DFT results

[DFT (r2SCAN)] interstitial H in amorphous InGaZnO4 (cooled at 3 K/ps) (remark: a learned potential made the glass; not checked against measurements; some of its traps are shallow in r2SCAN, and may ionise in a larger cell): SD over sites of E(OH beside 2 trapped e⁻) − E(hydride) at q = -1 = 0.30 eV
[PBEsol Born charges] amorphous SiO2 with 4.1 OH per nm², cell's unreacted O-H bonds (3, held in place) around the step O-H* + O-Hf(NEtMe)3* → (O)2Hf(NEtMe)2* + HNEtMe (earlier: Hf(NEtMe)4 binds at O-H and loses NEtMe as HNEtMe), 1.5 nm² cell (remark: not checked against measurements; one small patch, and a learned potential made the glass; the product may have lower forms; rough, from few k-points): total IR absorption intensity of these bonds' stretches in the step's product state (E-field along the surface normal) = 27 km/mol